Calculated properties

Q: What does r2SCAN+U shifted to the HSE06 gap give for KCe2InBr8 [P2/m, No. 10]?
A: The photon energy hν at the 1 per micron onset of direct absorption is 3.53 eV, the calculated blueshift of the absorption onset from the bandgap is 0.17 eV, the photon energy hν at the 10 per micron onset of direct absorption is 5.14 eV, the coefficient of direct absorption for 589 nm light is 0.00 per μm and the limiting efficiency of a 0.5-micrometre-thick solar cell based on the direct absorption spectrum is 1.1 %.

Q: What does r2SCAN + SOC give for LaSeF (lanthanum fluoride selenide) [P6_3/mmc, No. 194]?
A: The electrical conductivity per relaxation time σ/τ of the undoped material at 900 K is 1.9e-05 ×10¹⁸ per Ω m s.

Q: What does r2SCAN give for the Mössbauer hyperfine parameters of 197Au in Ag4AuZn8 [Pmm2, No. 25]?
A: The gold quadrupole splitting Δ is -1.46 mm/s, the main component Vzz of the EFG tensor at Au is -13.5 ×10²¹ V/m² and the Au-site field-gradient asymmetry parameter is 0.33.

Q: What does r2SCAN+rVV10 give for MgZnTe2 [Cm]?
A: The F_vib(200 K) is -5 meV/atom.